formula; symmetry; case; functional; result
Mn3NaO6; Cmmm, No. 65; element: Na; r²SCAN; "mean binding energy of sodium in the compound 4.67 eV/atom; mean deinsertion voltage from the starting composition to the Na-free host 4.67 V; Na-induced volumetric strain with respect to the empty framework 4.9 %; energy above competing phases after complete Na removal 373 meV atom⁻¹; average deinsertion voltage Vav (100% of Na removed) 4.67 V"
NaMnAsPO7; P1; element: Na; r²SCAN+U; "mean binding energy of sodium in the compound 4.33 eV/atom; mean deinsertion voltage from the starting composition to the Na-free host 4.33 V; Na-induced volumetric strain with respect to the empty framework 14.8 %; energy above competing phases after complete Na removal 27 meV atom⁻¹; average deinsertion voltage Vav (100% of Na removed) 4.33 V"
O3-TiNaO2; -; element: Na; r²SCAN; "mean binding energy of sodium in the compound 1.34 eV/atom; mean deinsertion voltage from the starting composition to the Na-free host 1.34 V; Na-induced volumetric strain with respect to the empty framework 19.4 %; energy above competing phases after complete Na removal 168 meV atom⁻¹; energy above hull (E_hull) of the Na-free host framework 168 meV atom⁻¹"
TiCuNaF7; Imma, No. 74; element: Na; r²SCAN; "mean binding energy of sodium in the compound 5.78 eV/atom; mean deinsertion voltage from the starting composition to the Na-free host 5.78 V; Na-induced volumetric strain with respect to the empty framework 18.3 %; energy above competing phases after complete Na removal 48 meV atom⁻¹; cathode specific energy vs. Na metal 579 Wh/kg"
RuNiYNaO6; P21, No. 4; element: Na; r²SCAN+U; "mean binding energy of sodium in the compound 3.69 eV/atom; mean deinsertion voltage from the starting composition to the Na-free host 3.69 V; Na-induced volumetric strain with respect to the empty framework 4.1 %; energy above competing phases after complete Na removal 66 meV atom⁻¹; maximum strain on full Na extraction 3.5 %"
V2TiNaO6; C2/m, No. 12; element: Na; r²SCAN+U; "mean binding energy of sodium in the compound 2.19 eV/atom; mean deinsertion voltage from the starting composition to the Na-free host 2.19 V; Na-induced volumetric strain with respect to the empty framework 2.1 %; energy above competing phases after complete Na removal 20 meV atom⁻¹; maximum strain on full Na extraction 1.6 %"
V2CaNaSe4; P2/m, No. 10; element: Na; r²SCAN+rVV10; "mean binding energy of sodium in the compound 1.97 eV/atom; mean deinsertion voltage from the starting composition to the Na-free host 1.97 V; Na-induced volumetric strain with respect to the empty framework 6.8 %; energy above competing phases after complete Na removal 76 meV atom⁻¹; average binding energy per Na atom 1.97 eV"